DFT results

A free-standing 2D crystal of O4Sn3Zn (+3% biaxial strain in its plane) was studied in PET-MAD-S 1.6 (machine-learned potential), where its energy difference ΔE with respect to the unstrained lattice equals 18.50 meV atom⁻¹ and its avg. in-plane σ_2D (tension > 0) equals 2.542 N/m. Within PBE, O3TiV in R3c, rhombohedral (-2% biaxial strain in the (10-10) plane) is found to have a maximum local spin moment of 1.784 Bohr magnetons, an energy difference ΔE with respect to the unstrained lattice of 8.248 meV atom⁻¹ and an average in-plane stress (tensile positive) of -6.180 GPa. Ta4WTi2C7 in Cm (-2.4% biaxial strain in the (001) plane, other dimensions held) was studied in LDA, where its computed energy band gap equals 0.00 eV. AlAs was studied in HSE06@PBE, where its computed direct gap E_g,dir equals 2.524 eV. In the lab, it shows a smallest direct gap of 3.13 eV. Within SevenNet-l3i5 (machine-learned potential), Ge2N4Si in P2_1/m, monoclinic (+1.5% biaxial strain in the (001) plane) is found to have an average volume per atom of 12.2 Å^3/atom. YScIn2N4 in P2/m was studied in LDA, where its density ρ equals 7.047 g/cm³, its mean nearest-neighbour (NN) spacing equals 2.287 Å, its lattice parameter along the a axis equals 5.552 Å, its b equals 3.309 Å, its unit cell dimension c equals 5.728 Å and its conventional-cell β equals 110.1 °. Within PBE, ordered Si0.25Ge0.75S2 in C2, monoclinic is found to have an E_form of -0.34 eV/atom. Within PBEsol, Cd2GeO6Ti in R3, rhombohedral is found to have a computed direct gap E_g,dir of 2.224 eV. Within PET-MAD-S 1.6 (machine-learned potential), Ba2H6Pd in Cmce, orthorhombic is found to have a B_0 of 33 GPa. NiRu3Si8 in Pm-3m was studied in LDA (remark: without LO-TO splitting), where its maximum zone-center phonon frequency (no LO-TO splitting) equals 378 cm^-1. Within SevenNet-l3i5+D3(BJ) (machine-learned potential), CsRbCl2 in P4/mmm is found to have a B_0 of 18 GPa. Mn2O6TiZr in R3, rhombohedral (+0.5% uniaxial strain along [1-100]) was studied in PBEsol (remark: doubtful), where its hole effective mass m_h* harmonically averaged over directions equals 3.614 mₑ. Within r2SCAN, TiTa in Cmmm (-0.8% uniaxial strain along [100]) is found to have an average volume per atom of 17.5 Å^3/atom. Within PBEsol, Ag6InSn in P4/mmm, tetragonal (-4.5% biaxial strain in the (001) plane) is found to have a computed energy band gap of 0.00 eV. Ge3V in Pm-3n, cubic was studied in r2SCAN, where its net magnetization equals 0.49 μB per atom. HfO6Pb2Ti in P4/mmm, tetragonal was studied in PBEsol, where its hole effective mass m_h* harmonically averaged over directions equals 0.427 mₑ.